Simulation summary

Q: What does r2SCAN-D4//PBE0-D3(BJ) give for the gas-phase reaction V(NEtMe)4 → VH(NEtMe)3 + MeN=CHMe (remark: not checked against measurements)?
A: The heat of reaction at 298 K (ΔH, negative if exothermic) is 177.8 kJ/mol.